At the optB86b-vdW level, neutral Va_Pb in cubic antiperovskite OPbSr₃ (simulation box of 40 atoms) (remark: doubtful: the moment doesn't fit the electron count, so bands are partly filled on this k-mesh) shows a net spin moment of the cell of 1.5 μB and a largest spin moment on one atom of 0.026 μB.
At the GGA-PBEsol level, rhombohedral ordered In₀.₆Al₀.₄P₀.₄As₀.₆ (R3m, rhombohedral) shows a volume of 24.9 Å³/atom.
At the DFT-LDA level, orthorhombic ordered Sc₀.₄In₀.₄Al₀.₂N (0 1 0) (Imm2, orthorhombic) (9.2 Å thick film) (remark: doubtful: it includes the strain energy of another functional's geometry) shows a surface energy of 1.21 J/m2.
According to GGA-PBEsol, Pb_Bi (site 2 of 2) in a sheet of Bi₂SbScTe₆ (1 of 4 replaced) (remark: doubtful) has a work function of 5.05 eV.